When the reaction N-H* + Sn(NMe2)4 → N-Sn(NMe2)3* + HNMe2 (first ligand exchange) on β-Si$_3$N$_4$ (0001) surface with NH$_2$ and NH densities of 6.0 and 6.0 nm⁻², respectively (surface cell area 1.50 nm²) is calculated with r2SCAN+rVV10, the zero-point vibrational contribution to the activation energy out of the adsorbed precursor state is -0.11 eV, the ΔZPE of the transition state relative to the separated reactants is -0.09 eV, the zero-point vibrational contribution to ΔE$_{ads}$ in the pre-reaction state is 0.02 eV and the difference in zero-point energy between the separated products and the separated reactants (products minus reactants) is 0.05 eV. When the reaction CH3(g) + H* → CH4(g) (abstraction by a radical) at a surface Al atom on H-precovered AlN(0001) (H-covered to 0.75 monolayer, 1.00 nm² periodic surface cell) is calculated with transition-state theory on ωB97M-V//r2SCAN+rVV10 (remark: r2SCAN+rVV10 missed its lab check on barriers), the lg(r/s⁻¹) per free surface site, gas → TS, 1 Torr, 1100 °C is 4.5, the lg(r/s⁻¹) per free surface site, gas → TS, 1 Torr, 1350 °C is 4.4, the lg(r/s⁻¹) per free surface site, gas → TS, 1 Torr, 1600 °C is 4.3, the log₁₀ of the first-order rate constant for reaction from the adsorbed state, in s⁻¹, at 1100 °C is 10.5, the log₁₀ of the first-order rate constant for reaction from the adsorbed state, in s⁻¹, at 1350 °C is 10.8 and the log₁₀ of the first-order rate constant for reaction from the adsorbed state, in s⁻¹, at 1600 °C is 11.1. We ran DFT-r2SCAN on a-Ga$_2$O$_3$:O_i (charge 0, as a peroxide ion, with O bonded to Ga at 1.93 Å, Ga at 1.96 Å, and O bonded to Ga at 2.03 Å, Ga at 2.12 Å) (remark: a learned potential made the glass) and found that its O–O bond length is 1.472 Å, its highest defect-mode frequency in the harmonic, fixed-host approximation is 895 cm-1 and its average Bader charge of those O atoms is -0.72 e. We ran r2SCAN-D4//ωB97X-D3(BJ) on the gas-phase dissociation AlMe(NH2)2 → AlMe(NH2) + NH2 (remark: not checked against measurements) and found that its bond dissociation energy at 0 K is 4.35 eV. When the step edge parallel to [1-11] between (110) terraces of MoSi$_2$ (C11b structure, unreconstructed, one layer high, from the vicinal (4 3 -1) surface with terraces 13.7 Å wide, second lowest-energy edge termination in PBEsol at midway chemical potentials, whose least coordinated atom is Si with 5 neighbours, with 1 more Si atom per period than the crystal and its terraces would have) is calculated with DFT-PBEsol (remark: the same calculation in r2SCAN+rVV10 missed its lab check), the E$_{step}$ per period (μ halfway between the pure-element limits) is 759 meV, the E$_{step}$ per unit length (μ midway between the pure-element limits) is 168.1 meV/Å, the E$_{step}$ per period (Mo-rich, μ_Mo = μ of pure Mo) is 1211 meV and the E$_{step}$ per period (Si-rich, μ_Si = μ of pure Si) is 307 meV. When the reaction CH2CHCC* → CHCHCC* + H* on Al-terminated Al3Ta(110) is calculated with RPBE//rev-vdW-DF2 (remark: not checked against measurements), the ΔE$_{rxn}$ (species adsorbed separately) is 0.55 eV. We ran rev-vdW-DF2//r2SCAN+rVV10 on the reaction BH* → B* + H* (decomposition of an adsorbed fragment; the group's H moves to a surface Ge atom that is bonded to its site) bridging neighbouring atoms of two dimers in one row (Ge and Ge) on Ge(001)-(2×1), bare except at the reaction site (surface cell area 2.56 nm²) (remark: not checked against measurements; the surface rearranged as it relaxed) and found that its reaction energy for forming the product at the most favorable site found is 0.82 eV. When an O atom (neighbours Ga at 1.82 Å (which has 4 O), Ga at 1.88 Å (4 O), Ga at 2.04 Å (4 O); 2.3 Å from the defect) at an O vacancy (charge 0; the missing O was bonded to 3 Ga; nearest metals Ga at 1.5 Å, Ga at 1.6 Å, Ga at 2.2 Å, Ga at 3.5 Å and Ga at 3.9 Å) in a-InGaO (In:Ga = 1:5) is calculated with HSE06 on r2SCAN geometries (remark: such values missed their lab check; a learned potential made the glass; the sign means little, as η is near 1), the nuclear quadrupole coupling constant C_Q of ¹⁷O is -5.23 MHz and the quadrupolar asymmetry parameter η$_Q$ is 1.